Computed values

Compound, Space group, System, Method, Result
Sb4Se3, "R-3m, No. 166", "uniaxially strained by +2% along [1-100], zero transverse strain", r2SCAN+D3(BJ), "energy relative to the unstrained cell 3.111 meV/atom; uniaxial stress, positive in tension 1.729 GPa"
Sn4GeSi3, Pmm2, -, PET-OMat-S (machine-learned potential), shear modulus (Hill average) 31.27 GPa; Young's modulus (Hill average) 77.64 GPa; Poisson's ratio (Hill average) 0.241; Vickers hardness (empirical estimate) 4.722 GPa; longitudinal speed of sound in a polycrystal 4.452 km/s; transverse speed of sound in a polycrystal 2.600 km/s